Simulation summary

## trigonal GaYN2 (No. 156)
DFT (LDA) results
calculated E_g^dir: 1.006 eV